SrMnGe in P4/nmm was studied in r2SCAN+rVV10, where its formation energy equals -0.58 eV per atom.